Calculations on Nb3B (space group Pm-3n) with r2SCAN yield a total magnetic moment per atom of 0.00 μB per atom.
With r2SCAN, we obtain for ThZr2O6 (space group C2/c) a total magnetic moment per atom of 0.00 μB per atom.
With r2SCAN, we obtain for Cl2KNSr2 (space group No. 164) a total magnetic moment per atom of 0.00 μB per atom.
With r²SCAN+rVV10, we obtain for luzonite AsCu3S4 a total magnetic moment per atom of 0.00 μB per atom.
Calculations on Ho3Tl5 (space group Cmcm) with PBE (remark: 4f moments left out) yield a total magnetic moment per atom of 0.00 μB per atom.
With r2SCAN, we obtain for CeMgNP (space group No. 166) a total magnetic moment per atom of 0.00 μB per atom.
Calculations on CaNNi (space group No. 131) with PBE yield a total magnetic moment per atom of 0.00 μB per atom.
With r²SCAN+rVV10, we obtain for Bi4MgTe7 (space group No. 164) a total magnetic moment per atom of 0.00 μB per atom.
Calculations on B2CdMgO5 (space group No. 1) with r2SCAN yield a total magnetic moment per atom of 0.00 μB per atom.
Calculations on B3Co2Re3W (space group No. 38) with r2SCAN yield a total magnetic moment per atom of 0.00 μB per atom.
With r2SCAN, we obtain for Al2BaNaSi2 (space group No. 164) a total magnetic moment per atom of 0.00 μB per atom.
With r²SCAN+U+rVV10, we obtain for spinel Mn2O4Zn a total magnetic moment per atom of 0.00 μB per atom.